Calculated properties

At the PBEsol level, the band of the Hf-O stretch of OH bonded to Hf (mixed with the torsion of OH bonded to Hf; one mode per cell) at the reacting site before the step OH* + aniline → NHPh* + H2O on hydroxylated monoclinic HfO2(-111) slab carrying 2.3 bridging and 2.3 terminal OH groups per square nanometer (1.3 nm² cell) shows an average length of the stretching bonds of 2.049 Å.
According to PBEsol, the band of the antisymmetric Si-N stretch of NH bonded to two Si (mixed with the bend of NH bonded to two Si; one mode per cell) at the reacting site before the step N-H* + MoF6 → N-MoF5* + HF on β-phase Si3N4 (0001) surface with areal densities of 6.0 NH2/nm² and 6.0 NH/nm² (1.5 nm² cell) has an average length of the stretching bonds of 1.719 Å.
According to r²SCAN+rVV10, the band of the Ge-Cl stretch of Cl bonded to Ge (one mode per cell) at the reacting site after the step Ge-H* + HfCl4 → Ge-Cl* + HfHCl3 on H-terminated Ge(100)-(2×1) (one H per dimer atom) (1.3 nm² cell) (remark: the product may have lower forms) has an average length of the stretching bonds of 2.194 Å and a Cartesian interatomic force constant along the bond of 11.3 eV/Å².
According to r²SCAN+rVV10, the band of the O-H stretch of OH bonded to Si (the higher in wavenumber of 2 such; one mode per cell) at the reacting site after the step O-Hf(C5H5)(NMe2)2* → O-HfH(C5H5)(NMe2)* + MeN=CH2 (earlier: HfCp(NMe2)3 binds at O-H and loses NMe2 as HNMe2) on (101) surface of α-cristobalite SiO2 with 4.9 Q³ silanols/nm² (1.6 nm² cell) (remark: the product may have lower forms) has an average length of the stretching bonds of 0.974 Å and a Cartesian interatomic force constant along the bond of 43.2 eV/Å².
At the rev-vdW-DF2 level, the band of the symmetric B-Cl stretch of Cl bonded to B (mixed with the motion of the slab's own bonds; Si-B stretch of B bonded to two Cl and Si; one mode per cell) at the reacting site after the step BCl3(g) → BCl2* + Cl* (at the two atoms of one dimer (bare Si and bare Si)) on (2×1) Si(001) with H termination everywhere else (2.4 nm² cell) (remark: the product may have lower forms) shows an average length of the stretching bonds of 1.756 Å.
At the PBEsol level, the band of the O-H stretch of OH bonded to three In (3 modes per cell) at the reacting site before the step O-H* + HfCl4 → O-HfCl3* + HCl on hydroxylated cubic bixbyite In2O3(111) at a bridging OH coverage of 3.4 per nm² (1.8 nm² cell) shows an average length of the stretching bonds of 0.974 Å.
According to r²SCAN+rVV10, the band of the O-H stretch of OH bonded to two Al (the higher in wavenumber of 2 such; 3 modes per cell) at the reacting site before the step O-H* + HfI4 → O-HfI3* + HI on hydroxylated α-Al2O3(0001), with 15.3 bridging OH per nm² (1.4 nm² cell) has an average length of the stretching bonds of 0.957 Å and a Cartesian interatomic force constant along the bond of 51.1 eV/Å².
At the PBEsol level, the band of the symmetric Zn-F stretch of F bonded to three Zn (mixed with the motion of the slab's own bonds; 6 modes per cell) on fluorinated wurtzite ZnO(0001), with 5.6 bridging F per nm² (1.1 nm² cell) (remark: the slab has an unscreened polarization field) shows an average length of the stretching bonds of 2.142 Å.